Calculated properties

silicon vacancy close to the Si(001)/Si4O5N2 interface, 3.4 Å deep on the Si side of interface 1, 4 Si bonds at the site; DFT-r2SCAN (remark: one site in one model; a nearby site is lower; a lower state of another sort isn't counted; a broken-symmetry spin state; the same calculation in HSE06 missed its lab check); effective correlation energy U_eff at charge state +1: 0.15 eV; effective correlation energy U_eff at charge state 0: 0.62 eV
bixbyite Sc2O3, H–Zr complex (H_{i}–Zr_{Sc}), charge 0, on the Sc site with 6 O at 2.08 to 2.16 Å, atom: O with 1 Zr at 2.07 Å and 3 Sc at 2.10 to 2.17 Å, 2.1 Å from the defect; DFT-r2SCAN; net Bader charge on O in the ground state: -1.37 e; O Bader charge variation ΔQ with respect to the perfect lattice: 0.01 e